Calculated properties

- trigonal Hg2SSe (space group P3m1), -2.25% biaxial strain parallel to (0001): r²SCAN+rVV10 E_strain 7.069 meV atom⁻¹, mean in-plane stress (negative in compression) -1.810 GPa
- SiO2 (space group P6422), -2.4% biaxial strain in the (0001) plane, other dimensions held: DFT (r2SCAN) E_strain 14.92 meV atom⁻¹, mean in-plane stress (negative in compression) -7.504 GPa
- trigonal MoWN2 (space group P3m1), +1.2% uniaxial strain parallel to [11-20]: PET-OMAD-S (machine-learned potential) E_strain 1.783 meV atom⁻¹, stress along the uniaxial loading direction (positive for tension) 4.816 GPa
- Sr2AlTaO6 (space group C2/m), +1.5% uniaxial strain along [010]: DFT-PBE E_strain 2.388 meV atom⁻¹, stress along the uniaxial loading direction (positive for tension) 4.113 GPa
- hexagonal barium metatitanate, +2% uniaxial strain parallel to [0001]: rigid-ion Morse (force field) E_strain 4.630 meV atom⁻¹, stress along the uniaxial loading direction (positive for tension) 5.544 GPa
- trigonal AlGa5N4P2 (space group P3m1), -4.5% biaxial strain parallel to (0001): PET-MAD-S 1.6 (machine-learned potential) E_strain 48.02 meV atom⁻¹, mean in-plane stress (negative in compression) -13.19 GPa
- monoclinic V6CN5 (space group P2/m), +1% biaxial strain parallel to (001): PET-MAD-S 1.6 (machine-learned potential) E_strain 1.978 meV atom⁻¹, mean in-plane stress (negative in compression) 3.588 GPa
- rhombohedral Co3RhSi4 (space group R3), +2.4% (0001) biaxial strain, out-of-plane dimension fixed: MACE-MPA-0 (machine-learned potential) E_strain 19.49 meV atom⁻¹, mean in-plane stress (negative in compression) 10.45 GPa
- monoclinic RuCr2NbCN (space group Pm), +2% (001) biaxial strain, out-of-plane dimension fixed: SevenNet-0 (machine-learned potential) (remark: doubtful: it relaxed to a cell whose proportions differ from the given one's by over 8%) E_strain 13.88 meV atom⁻¹, mean in-plane stress (negative in compression) 9.241 GPa
- orthorhombic Sn2GeSiO8 (space group Pmmm), +1% biaxial strain parallel to (100): MACE-MPA-0 (machine-learned potential) E_strain 1.968 meV atom⁻¹, mean in-plane stress (negative in compression) 2.866 GPa
- tetragonal GaScN2 (space group P4/mmm), -0.8% uniaxial strain parallel to [100]: PET-OMAD-S (machine-learned potential) E_strain 0.836 meV atom⁻¹, stress along the uniaxial loading direction (positive for tension) -3.308 GPa
- Ti2TaCo6Al3 (space group Pmm2), +1% biaxial strain in the (001) plane: EAM (force field) E_strain 1.036 meV atom⁻¹, mean in-plane stress (negative in compression) 1.167 GPa
- monoclinic Al2Ga3InN6 (space group Cm), +2% (001) biaxial strain, out-of-plane dimension fixed: PET-OMat-S+D3(BJ) (machine-learned potential) E_strain 11.52 meV atom⁻¹, mean in-plane stress (negative in compression) 7.457 GPa
- trigonal CuScS2 (space group P3m1), under uniaxial strain of -2.4% in the [0001] direction, other dimensions fixed: RPBE E_strain 4.924 meV atom⁻¹, stress along the uniaxial loading direction (positive for tension) -3.343 GPa
- B2 ruthenium monosilicide, -2% biaxial strain parallel to (001): PET-OMat-S (machine-learned potential) E_strain 18.09 meV atom⁻¹, mean in-plane stress (negative in compression) -11.69 GPa
- 1T-hafnium(IV) selenide, -1.5% biaxial strain parallel to (0001): PET-OMat-S+D3(BJ) (machine-learned potential) E_strain 4.870 meV atom⁻¹, mean in-plane stress (negative in compression) -2.115 GPa
- monoclinic diantimony trisulfide (space group C2/m), -4.5% uniaxial strain parallel to [100]: PBE+D3(BJ) E_strain 5.768 meV atom⁻¹, stress along the uniaxial loading direction (positive for tension) -1.633 GPa
- orthorhombic Zn2NiLa (space group Cmmm), +2.4% uniaxial strain parallel to [010]: DFT-PBEsol (remark: doubtful) E_strain 2.383 meV atom⁻¹
- monoclinic PtTi3Si4 (space group Pm), +2% (001) biaxial strain, out-of-plane dimension fixed: PET-OMAD-S (machine-learned potential) E_strain 12.21 meV atom⁻¹, mean in-plane stress (negative in compression) 6.375 GPa
- BaBiO2Br (space group I4mm), +2% uniaxial strain along [110], other dimensions held: DFT-PBEsol E_strain 2.732 meV atom⁻¹, stress along the uniaxial loading direction (positive for tension) 2.126 GPa
- orthorhombic NiFeB (space group Ima2), +1.2% biaxial strain parallel to (001): PET-OMat-S (machine-learned potential) E_strain 2.572 meV atom⁻¹, mean in-plane stress (negative in compression) 3.821 GPa
- demicheleite-(Br) (bismuth thiobromide) (space group Pnma), +2.25% uniaxial strain parallel to [010]: PET-OMat-S+D3(BJ) (machine-learned potential) E_strain 1.890 meV atom⁻¹, stress along the uniaxial loading direction (positive for tension) 0.975 GPa
- tetragonal Zn2CdS3 (space group I-4m2), -2% biaxial strain parallel to (001): DFT-PBE E_strain 4.174 meV atom⁻¹, mean in-plane stress (negative in compression) -1.526 GPa
- SnCoNb half-Heusler, +1.5% biaxial strain parallel to (001): DFT (r2SCAN) E_strain 8.255 meV atom⁻¹, mean in-plane stress (negative in compression) 5.043 GPa